DFT-PBEsol gives Ba2NiF6 (P-3m1) a net magnetic moment of 0.22 μB/atom.